Calculated properties

Task: estimate the harmonic transition-state theory on r2SCAN+rVV10//rev-vdW-DF2 result for the reaction H2* + Br* → HBr* + H* on Si-terminated tetragonal WSi2(112) (remark: the same calculation in rev-vdW-DF2 missed its lab check on barriers).
Answer: log10 of the forward reaction rate per site in s⁻¹ at unit coverages and 200 °C -0.8, log10 of the forward reaction rate per site in s⁻¹ at unit coverages and 300 °C 0.9, log10 of the forward reaction rate per site in s⁻¹ at unit coverages and 400 °C 2.0 and log10 k_b (s⁻¹ per site, unit coverages) at 300 °C 10.4

Q: What does harmonic transition-state theory on RPBE//rev-vdW-DF2 give for the reaction CH3N(C)CHC* → CH3NC* + CHC* on Al/Co-terminated CoAl(110) (remark: the program warned about an electronic state; a much lower path may exist)?
A: The base-10 logarithm of the forward reaction rate constant in s⁻¹ at 200 °C is -2.0, the base-10 logarithm of the forward reaction rate constant in s⁻¹ at 300 °C is 0.7 and the base-10 logarithm of the forward reaction rate constant in s⁻¹ at 400 °C is 2.6.